Simulation summary

PBEsol gives BeOsSi in I4mm, #107 a single-crystal elastic constant C13 of 120.7 GPa, a single-crystal elastic constant C33 of 578.8 GPa, a single-crystal elastic constant C44 of 221.4 GPa, an isotropic Poisson ratio (VRH) of 0.186, a longitudinal wave speed cL in a polycrystal of 6.841 km s⁻¹ and a vt (polycrystal) of 4.251 km s⁻¹.

MACE-MPA-0 (machine-learned potential) predicts that Mg₆Zr₂NbPb₃ in C2/m, #12 has a compression modulus of 65 GPa.

PET-OMat-S (machine-learned potential) gives ordered Si₀.₇₅Ge₀.₂₅N in Pm, #6 a vt (polycrystal) of 5.026 km s⁻¹ and a ΘD (elastic) of 698.9 K.

CHGNet 0.3.0 (machine-learned potential) predicts that δ′-NbN in P63/mmc (+1.5% uniaxial strain along [1-100], other dimensions held) has a strain energy of 1.690 meV/atom and a σ (uniaxial, tension positive) of 3.419 GPa.

PBEsol predicts that InAl3P2SbAs in Cm has a directionally averaged hole effective mass (harmonic mean) of 0.403 m_e, a polycrystalline shear modulus in the Voigt-Reuss-Hill approximation of 34.96 GPa, an aggregate Young's modulus Y (VRH) of 89.71 GPa, a largest normal-mode wavenumber at the simulation cell's Brillouin-zone center of 390.4 cm-1, a ΔH_mix relative to InAl₃P₂Sb₂ (Cmm2) and InAl₃P₂As₂ (Cmm2) of 10.34 meV/atom and an isotropic Poisson ratio (VRH) of 0.283.

mBJ predicts that HgCdSSe in R3m has a directionally averaged hole effective mass (harmonic mean) of 0.304 m_e.

vdW-DF2 predicts that K₂ZnTe₂ in Ibam, #72 has a frequency of the lowest Γ-point optical mode (negative values denote imaginary frequencies) of 47.85 cm-1.

r2SCAN gives Y₂ScZn in P4mm, #99 a bulk resistivity at room temperature of 97.2 μΩ·cm.

DSH predicts that GaSiO₃ in P3̄1m, #162 (sheared by +0.75% between the [0001] and [112̄0] axes) has a calculated lowest direct bandgap of 6.998 eV.

HSE06 gives YGe2TaO8 in I-4m2 (on the lattice of ScGe2TaO8) a calculated lowest direct bandgap of 5.780 eV.

PBEsol gives ZrTaAlC in P6̄m2, #187 a frequency of the lowest Γ-point optical mode (negative values denote imaginary frequencies) of 65.71 cm-1, a phonon resistivity ρph perpendicular to c at T = 300 K of 30.91 μΩ·cm, a phonon-limited resistivity along the c axis at 300 K of 46.51 μΩ·cm, an electron-phonon coupling parameter of 0.413 and a mean free path of electrons at 300 K of 6.163 nm.

HSE06 gives TaNbMoPd in F4̄3m, #216 a calculated band-gap energy of 0.00 eV.

PBEsol gives Zn₅S₃SeTe in R3m, #160 (-1.5% isotropic strain within the (101̄0) plane) a strain energy of 3.756 meV/atom and an average in-plane stress (tensile positive) of -1.892 GPa.

r2SCAN gives ordered Na₀.₅K₀.₅Br in Fm3̄m, #225 (remark: doubtful: two programs disagree under PBEsol) an ε(0) of 19.8.

PBEsol gives Rb3ICl2F6 in C2/m (remark: doubtful) a directionally averaged hole effective mass (harmonic mean) of 8.908 m_e.

PBEsol gives CsNaK2I4 in P2/m a calculated band-gap energy of 3.51 eV.

r2SCAN predicts that BaMg₂N₂ in P3̄m1, #164 (under 9 GPa) has a lattice constant a of 3.564 Å, a c of 6.560 Å, a mass per unit volume of 4.923 g/cc, an average nearest-neighbor distance ⟨dNN⟩ of 2.266 Å, a shortest Mg–neighbor distance in the first coordination shell of 2.128 Å and a longest Mg bond length in the first coordination shell of 2.165 Å.

HSE06 gives Ag₃SO₄F in P4̄3m, #215 (under uniaxial strain of -1% in the [110] direction) a mass per unit volume of 5.639 g/cc, an average nearest-neighbor distance ⟨dNN⟩ of 1.937 Å, a shortest O–neighbor distance in the first coordination shell of 1.478 Å, a longest O bond length in the first coordination shell of 1.480 Å and an average lateral strain of 0.477 %.

r2SCAN predicts that NaInF₂Cl₂ in P4/mmm, #123 has an average volume per atom of 23.0 Å^3/atom.

HSE06 predicts that Ti₃S₂Te₄ in P3m1, #156 (under 2 GPa) (remark: doubtful: the average over energy may be far from the value at the Fermi level itself, and can even change the other way) has a N(E) within ~0.2 eV of EF of 0.262 states/eV per atom.

r2SCAN gives ordered Mo₀.₄W₀.₆C in Amm2, #38 a bulk resistivity at room temperature of 11.3 μΩ·cm.

HSE06 gives Mg2HfO4 in C2/m (-0.75% biaxial strain in the (100) plane) a calculated band-gap energy of 5.57 eV.

optB88-vdW predicts that V₂Ag₃Zn in P4/mmm, #123 (remark: not the ground state; doubtful) has a N(E) within ~0.2 eV of EF of 1.122 states/eV per atom.

PBEsol gives Pd₃CuZn₂ in P4/mmm, #123 (remark: without LO-TO splitting) a highest Γ-point phonon frequency of 217 cm-1.

r2SCAN+D4 gives beryllium telluride in P4₂/mnm, #136 an ε(0) of 7.9.

r2SCAN+SOC gives Ca₃MgCu₂ in P4/mmm, #123 a N(E) within ~0.4 eV of EF of 0.698 states/eV per atom.

HSE06 gives ScZrP₂ in R3̄m, #166 a frequency of the lowest Γ-point optical mode (negative values denote imaginary frequencies) of 178.6 cm-1.

rVV10 predicts that Zr3S4Te2 in P-3m1 (+1% biaxial strain in the (0001) plane, other dimensions held) has a N(E) within ~0.2 eV of EF of 0.272 states/eV per atom, a strain energy of 1.921 meV/atom and an average in-plane stress (tensile positive) of 1.241 GPa.

MS-PBEl predicts that In₇Zn₂ in P3̄1m, #162 has an average volume per atom of 23.8 Å^3/atom.

PBEsol predicts that NbCo₂Cu in P4/mmm, #123 (in the NbRh₂Cu lattice) has a net spin moment of 0.00 μB/atom.

HISS gives L12 Ni₃Sn in Pm3̄m, #221 (under uniaxial strain of -0.8% in the [001] direction) (remark: without LO-TO splitting) a highest Γ-point phonon frequency of 267 cm-1.

PBEsol gives TiMoC in Pmn2₁, #31 a N(E) within ~0.2 eV of EF of 0.381 states/eV per atom, a polycrystalline shear modulus in the Voigt-Reuss-Hill approximation of 125.2 GPa, an aggregate Young's modulus Y (VRH) of 321.0 GPa, a polarization-averaged intraband plasma energy of 1.902 eV, an orientation-averaged ρλ product of 38.07 10⁻¹⁶ Ω m² and an isotropic Poisson ratio (VRH) of 0.282.